Simulation summary

DFT-HSE06 predicts that the ruthenium interstitial in rhombohedral BaTiO3 (remark: a lower state may be missing; a further charge may be stable; a charge may not be stable; the carriers may be the host's own; this method missed its lab check) has a highest stable charge of 6 e.

ωB97M-V/SMD//B3LYP-D4 gives the aqueous reaction in which the HO2⁻ anion oxidizes the silicon–germanium bond of the SiGe model cluster Si(GeH3)(OH)2-GeH3 (multistep oxidation, 1 extra explicit water, 1 M etchant) (remark: this method missed its lab check; with so few waters the separated reactants lie too high, so the etchant seems too reactive) an electronic energy of the reactant complex relative to the separated reactants of -74.0 kJ/mol, an electronic energy of the first transition state relative to the separated reactants (Si-O forms) of -48.2 kJ/mol, an electronic energy of the intermediate relative to the separated reactants (adduct) of -80.9 kJ/mol, an electronic energy of the second transition state relative to the separated reactants (Ge-O forms, Si-Ge breaks, O-O breaks and H transfer) of -58.0 kJ/mol and an electronic energy of the product complex relative to the separated reactants of -542.9 kJ/mol.

HSE06 on r2SCAN geometries gives an O atom (bonded to 2 Ga and 1 Zn; 3.41 Å from the defect) at an O vacancy (charge 0; the missing O was bonded to 3 Ga; nearest metals Ga at 1.4 Å, Ga at 1.9 Å, Ga at 2.7 Å, Zn at 3.2 Å and Ga at 3.5 Å) in amorphous Ga-Zn oxide (Ga:Zn = 2:1) (remark: such values missed their lab check; a learned potential made the glass) a quadrupole coupling C_Q of ¹⁷O of 5.32 MHz.

r2SCAN on rescaled PBEsol geometries predicts that a freestanding 0.68-nm-thick (111)-oriented thin film of Pt in Fm-3m (3 atomic planes, ordered array of 7.5 Cl adatoms per nm² on the upper surface) (remark: not checked against measurements; the adsorbed atoms are so close that they probably repel and overlap) has an adsorption energy per Cl atom (against ½ Cl2, negative if bound, without zero-point energy) of -1.04 eV.

optB86b-vdW predicts that a bilayer of α-In2Se3-type Al2Se3 (fourfold side down) in AbBcA BcCaB stacking (sites labeled bottom to top, uppercase for anions and lowercase for cations) (remark: not checked against measurements; rough, as the gap is nearly or fully closed) has an electrostatic potential step (vacuum above minus below) of -3324.8 mV, an interlayer shear mode of rigid layers of 14.3 cm-1 and an interlayer breathing mode of rigid layers of 25.8 cm-1.

HSE06 at r2SCAN's lattice gives a phosphorus-for-nitrogen substitution complexed with the fluorine interstitial in wurtzite GaN (q = -1, point group Cs) (remark: the structure may be metastable in r2SCAN) a mean distance from F to 2 Ga neighbours (for the defect's F) of 1.950 Å.

r2SCAN+rVV10//rev-vdW-DF2 gives SiH3CH3 on Si-terminated Mo3Si(110) with 17.7 F atoms per nm² preadsorbed (lateral cell area: 1.35 nm²) (remark: the same calculation in rev-vdW-DF2 missed its lab check on clean surfaces; the surface itself rearranges; it binds differently on the clean surface) a change in adsorption energy from the clean surface (positive if weaker) of 1.29 eV.

rev-vdW-DF2//r2SCAN+rVV10 predicts that the reaction Y* + F* + HCl(g) → YCl* + HF(g) at the added Y atom (originally bonded to 6 F) on YF3(010) with one added YF3 unit (1.66 nm² cell) (remark: not checked against measurements) has a reaction energy of the ligand's uptake of 0.11 eV.

r2SCAN ΔSCF on r2SCAN+rVV10 geometries predicts that an O atom (bonded to H and C, and to La of the surface) of intact adsorbed acetic acid on bare hexagonal La2O3(0001) (coverage 0.83 per nm²) (remark: not checked against measurements; at best metastable, as a reacted form is lower) has an initial-state part of the O 1s shift (relative to O bonded to H and C in gaseous AcOH) of -1.29 eV.

HSE06-D3(BJ)//r2SCAN+rVV10 with a ωB97M-V cluster correction gives the etch step F2(g) → F (on a further Si and its neighbour Si) + F (on the site's own Si), with the surface's Si-Si parted (the first reaction of F2 near the Si-Si chain bond of (*Si)(*SiH)SiF2; once the site has reacted with 1 HF) on H-terminated Si(110) (one H per surface Si atom) (1.25 nm² slab model) (remark: not checked against measurements; its electronic state is in doubt) an adsorption energy before reaction (negative if bound) of -0.08 eV.

r2SCAN+rVV10 gives HCOOH adsorbed on bare GaAs(110) (coverage 0.74 per nm², intact) a deformation energy of the surface of 0.12 eV, a deformation energy of the adsorbate of 0.10 eV, an interaction energy of the deformed adsorbate and surface of -1.14 eV, a nonlocal dispersion term of the adsorption energy of -0.19 eV, a zero-point energy change on adsorption of 0.03 eV and a highest harmonic wavenumber of the adsorbate of 3149 cm-1.

DFT-r2SCAN gives N on O's site next to Si on Hf's site in HfSiO4 in I41/amd (charge 0, Cs symmetry, atom: the defect's N, with 2 Si and 1 Hf as neighbours) (remark: may depend on the cell's size and k-points) a single-atom (Einstein) wavenumber (stiffest axis, with all other atoms held) of 776 cm-1, a single-atom (Einstein) wavenumber (middle axis, with all other atoms held) of 421 cm-1 and a single-atom (Einstein) wavenumber (softest axis, with all other atoms held) of 413 cm-1.

DFT-r2SCAN gives a manganese-for-silicon substitution in RhSi in Pnma a Bader charge of Mn of 0.83 e, a magnetic moment of Mn of 3.97 μB, a relaxation volume of 3.8 Å³, a shortest Mn-Rh distance of 2.52 Å and a shortest Mn-Si distance of 2.65 Å.

HSE06-D3//r2SCAN+rVV10 predicts that EtSH adsorbed on hydroxylated monoclinic ZrO2(001), with 7.5 bridging OH per nm² (coverage 0.93 per nm², intact) (remark: not checked against measurements) has an adsorption energy (negative if bound) of -0.94 eV.

HSE06-D3(BJ)//r2SCAN+rVV10 predicts that the etch step (*O)SiF3 + HF(g) + iPrOH(g) → *OH + CH3(CH(CH3)(OH))(g) + SiF4(g) (HF breaking the last Si-O back bond, with iPrOH as the proton's relay; once the site has reacted with 1 HF) on α-quartz SiO2(0001) with 9.7 geminal silanols per nm² (1.44 nm² cell) (remark: r2SCAN+rVV10 missed its lab check on barriers) has an activation barrier (from the adsorbed state) of 1.34 eV, a transition-state energy (relative to the separated reactants) of -0.06 eV, a reverse barrier (from the adsorbed products) of 0.62 eV and an overall barrier (largest rise from any state to a later one, desorption included) of 1.34 eV.

r2SCAN + T-matrix and Boltzmann transport predicts that a cobalt substitutional in C in Fd-3m (q = -2, S = 3/2, without phonon–carrier scattering, n_def = 1×10²⁰ cm⁻³) (remark: this method missed its lab check on dopants that give free carriers; leaves out scattering by the defect's spin or reorientation) has a mean phonon-defect scattering rate from the force-constant change alone (4 THz) of 0.20 ns⁻¹, a mean phonon-defect scattering rate from the force-constant change alone (6 THz) of 1.0 ns⁻¹, a mean phonon-defect scattering rate from the force-constant change alone (8 THz) of 3.6 ns⁻¹, a mean phonon-defect scattering rate from the force-constant change alone (12 THz) of 33 ns⁻¹, a mean phonon-defect scattering rate from the force-constant change alone (16 THz) of 210 ns⁻¹ and a mean phonon-defect scattering rate from the force-constant change alone (24 THz) of 100 ns⁻¹.

DFT-r2SCAN predicts that an O atom (bonded to 1 Ga and 3 Zn; 3.65 Å from the defect) at interstitial H (charge +1; as a hydroxyl; nearest metals Zn at 2.4 Å, Zn at 2.6 Å, Zn at 3.1 Å, Ga at 3.1 Å and Zn at 3.1 Å) in a-GaZnO (Ga:Zn = 1:5) (remark: not checked against measurements; a learned potential made the glass; without the cell's charged background, about 0.2 eV higher per unit of positive charge; with the core hole its sign may differ) has an initial-state O 1s binding-energy shift (relative to its element's mean in the defect-free film) of 0.53 eV and an initial-state O 1s binding-energy shift (relative to the same atom without the defect) of 0.05 eV.

TASK gives a Si vacancy close to the SiO2/strained Si0.5Ge0.5(001) interface (in-plane lattice constant of Si) (2.2 Å from interface 1 on the Si0.5Ge0.5 side, at a site with 2 Ge and 2 Si nearest neighbours) (remark: one site in one model; not converged with the cell's size; the same calculation in HSE06 missed its lab check) a transition level above valence band of Si0.5Ge0.5 (0/-1) of 0.16 eV.

PBEsol on HSE06 geometries predicts that a lithium-for-aluminum substitution complexed with a titanium-for-aluminum substitution in 2H-AlN (charge -2, spin 1/2, about Cs symmetry, nucleus: Al with 4 N at 1.85 to 1.90 Å, 3.21 Å from the atom with the most spin, mean of 2 alike) has a quadrupole coupling eQVzz/h of ²⁷Al of -2.77 MHz and a net spin on the atom (in its Voronoi cell) of 0.006 electrons.

DFT-HSE06 predicts that an O vacancy with 2 N in place of 2 O beside it near the interface of amorphous SiO2 on β-Ga2O3(-201) (at a depth of 1.0 Å inside the β-Ga2O3, measured from interface 1) (remark: one site in one model; involves a charge at which two N have bonded as N2 or its anion) has a net spin moment (charge state +4) of 0.00 μB.

DFT-r2SCAN predicts that H on an interstitial site of the Al-terminated θ-CuAl2(001) / Ta-terminated WC-type TaN(0001) coincidence interface (interfacial solute density of one atom per 1.08 nm², 3:15 surface cells in coincidence at 15°, TaN side strained by 0.1% and -3.7%) (remark: this method missed its lab check; an idealized interface, with no sites tried inside the TaN; the host has moments that may be an artifact; the conductor would break within itself first; the fracture surfaces are metastable) has a Rice-Wang change in the work of separation per solute atom (negative if embrittling) (solute on the CuAl2 fracture surface) of -0.37 eV and a change in the work of separation per area (solute on the CuAl2 fracture surface) of -0.05 J/m².

r2SCAN+rVV10 gives the reaction O(surface) + 2 HF(g) → 2 F(surface) + H2O(g) on reconstructed β-Ga2O3(010) after fluorination, with terminal and bridging F and 2.2 O nm⁻² each replaced by 2 F (A = 1.37 nm² per surface cell) (remark: not checked against measurements; a rebuilt layer, which a real surface needn't reach) a mean reaction energy (from zero up to this coverage) of -0.94 eV.

r2SCAN+rVV10 predicts that a gain peak (mostly the scissor of CH2 bonded to C and Si) in the infrared difference spectrum (after less before, reacting groups only, field normal to the surface, 20 cm-1 line width) of the step O-H* + Si(nPr)Cl3 → O-Si(nPr)Cl2* + HCl on hydroxylated m-HfO2(-111) surface (OH coverage: 2.3 nm⁻² terminal, 2.3 nm⁻² bridging) (A_cell = 1.3 nm²) (remark: such values missed their lab check in r2SCAN+rVV10; the product may have lower forms) has a harmonic wavenumber of 1432 cm-1.

DD-PBE0 on r2SCAN geometries predicts that a single Ir atom inserted into an amorphous SiCN:H network with 21 at.% H (charge q = +3, E_F − E_VBM = E_g/2, mean of the per-cell minimum-energy sites) (remark: not checked against measurements; the glass is a bond-switching model; the guest binds to a flaw of the glass in some cells) has a solution energy (against a free Ir atom) of -3.45 eV.